Computed values

We ran r2SCAN+rVV10 on the uranium tin fluoride USn<sub>2</sub>F<sub>8</sub> (C2/m) and found that its Sn 5p PDOS per atom integrated over occupied states is 0.7, its tin 5p band centre (filled states only, valence band top at zero) is -5.67 eV, its F 2p PDOS per atom integrated over occupied states is 5.5 and its fluorine 2p band centre (filled states only, valence band top at zero) is -5.43 eV.
When the bismuth mercury neptunium oxide Bi<sub>2</sub>HgNpO<sub>8</sub> (Cmmm) is calculated with r2SCAN, the Bi 6s PDOS per atom integrated over occupied states is 1.7, the normalized first moment of the occupied Bi 6s projected density of states about E<sub>F</sub> is -8.74 eV, the Bi 6p PDOS per atom integrated over occupied states is 1.1, the normalized first moment of the occupied Bi 6p projected density of states about E<sub>F</sub> is -4.53 eV, the Hg 5d PDOS per atom integrated over occupied states is 9.8 and the normalized first moment of the occupied Hg 5d projected density of states about E<sub>F</sub> is -5.72 eV.
When HfZrTiNiPd<sub>3</sub>As<sub>4</sub> (Pm) is calculated with r2SCAN, the Ni 3d PDOS per atom integrated over occupied states is 8.9, the normalized first moment of the occupied Ni 3d projected density of states about E<sub>F</sub> is -2.09 eV, the Pd 4d PDOS per atom integrated over occupied states is 9.2, the normalized first moment of the occupied Pd 4d projected density of states about E<sub>F</sub> is -3.82 eV, the As 4s PDOS per atom integrated over occupied states is 1.6 and the normalized first moment of the occupied As 4s projected density of states about E<sub>F</sub> is -12.10 eV.
We ran r2SCAN on L12 MnPd3 (Pm-3m) and found that its Mn 3d PDOS per atom integrated over occupied states is 5.4, its normalized first moment of the occupied Mn 3d projected density of states about E<sub>F</sub> is -2.98 eV, its Pd 4d PDOS per atom integrated over occupied states is 9.4 and its normalized first moment of the occupied Pd 4d projected density of states about E<sub>F</sub> is -2.70 eV.
When the Y-Mg-Al compound YMgAl<sub>3</sub> (Cmcm) is calculated with r2SCAN, the Y 4d PDOS per atom integrated over occupied states is 2.4, the normalized first moment of the occupied Y 4d projected density of states about E<sub>F</sub> is -2.19 eV, the Al 3p PDOS per atom integrated over occupied states is 2.4 and the normalized first moment of the occupied Al 3p projected density of states about E<sub>F</sub> is -2.92 eV.
When the Ca-Ag-Bi compound Ca<sub>5</sub>Ag<sub>2</sub>Bi (I4/mcm) is calculated with r2SCAN, the Ag 4d PDOS per atom integrated over occupied states is 9.9, the normalized first moment of the occupied Ag 4d projected density of states about E<sub>F</sub> is -5.19 eV, the Bi 6s PDOS per atom integrated over occupied states is 1.9, the normalized first moment of the occupied Bi 6s projected density of states about E<sub>F</sub> is -11.13 eV, the Bi 6p PDOS per atom integrated over occupied states is 4.9 and the normalized first moment of the occupied Bi 6p projected density of states about E<sub>F</sub> is -2.65 eV.
When HfZr<sub>3</sub>Ge<sub>2</sub>C<sub>2</sub> (P3m1) is calculated with r2SCAN, the Hf 5d PDOS per atom integrated over occupied states is 2.9, the Zr 4d PDOS per atom integrated over occupied states is 2.9, the Ge 4s PDOS per atom integrated over occupied states is 1.5, the normalized first moment of the occupied Ge 4s projected density of states about E<sub>F</sub> is -8.67 eV, the Ge 4p PDOS per atom integrated over occupied states is 2.8 and the normalized first moment of the occupied Ge 4p projected density of states about E<sub>F</sub> is -2.76 eV.
We ran r2SCAN+rVV10 on the thallium tantalum bromide TlTaBr<sub>6</sub> (C2/c) and found that its Tl 6s PDOS per atom integrated over occupied states is 2.0, its thallium 6s band centre (filled states only, valence band top at zero) is -3.17 eV, its Tl 6p PDOS per atom integrated over occupied states is 0.8, its Ta 5d PDOS per atom integrated over occupied states is 3.4, its Br 4p PDOS per atom integrated over occupied states is 5.2 and its bromine 4p band centre (filled states only, valence band top at zero) is -1.77 eV.
We ran r2SCAN+rVV10 on KAuI<sub>2</sub>Br (I4/mmm) and found that its K 3p PDOS per atom integrated over occupied states is 6.0, its potassium 3p band centre (filled states only, valence band top at zero) is -13.91 eV, its Au 5d PDOS per atom integrated over occupied states is 9.5, its gold 5d band centre (filled states only, valence band top at zero) is -3.82 eV, its I 5p PDOS per atom integrated over occupied states is 5.4 and its iodine 5p band centre (filled states only, valence band top at zero) is -2.12 eV.
When the zinc iron selenide Zn<sub>4</sub>FeSe<sub>5</sub> (R3m) is calculated with r2SCAN, the Zn 3d PDOS per atom integrated over occupied states is 10, the zinc 3d band centre (filled states only, valence band top at zero) is -7.32 eV, the Fe 3d PDOS per atom integrated over occupied states is 6.4, the iron 3d band centre (filled states only, valence band top at zero) is -3.12 eV, the Se 4p PDOS per atom integrated over occupied states is 5.1 and the selenium 4p band centre (filled states only, valence band top at zero) is -3.43 eV.
We ran r2SCAN+rVV10 on Sn<sub>3</sub>SbSe<sub>2</sub> (Pnma) and found that its Sn 5s PDOS per atom integrated over occupied states is 1.8, its normalized first moment of the occupied Sn 5s projected density of states about E<sub>F</sub> is -6.41 eV, its Sn 5p PDOS per atom integrated over occupied states is 2.0, its Sb 5s PDOS per atom integrated over occupied states is 1.6, its normalized first moment of the occupied Sb 5s projected density of states about E<sub>F</sub> is -9.51 eV and its Sb 5p PDOS per atom integrated over occupied states is 3.4.
We ran r2SCAN on the Ba-Au-In compound Ba<sub>2</sub>AuIn (P4/mmm) and found that its In 5p PDOS per atom integrated over occupied states is 2.9 and its normalized first moment of the occupied In 5p projected density of states about E<sub>F</sub> is -0.96 eV.